Simulation summary

1. low-density amorphous InGaZnO₄ (5.53 g/cm³), O atom (bonded to 1 Ga and 3 Zn; to 2 Ga and 2 Zn without the defect; 3.44 Å from the defect) at interstitial H (charge -1; as a hydroxyl; nearest metals In at 2.5 Å, Ga at 2.6 Å, In at 2.8 Å, In at 2.8 Å and Zn at 2.9 Å): r2SCAN (remark: such values missed their lab check; a learned potential made the glass; it may ionize in a larger cell; metals trap two of the electrons, and in HSE06 such forms are almost never as stable as charge +1) nuclear quadrupole coupling constant C_Q of ¹⁷O -2.05 MHz, quadrupole asymmetry parameter η 0.60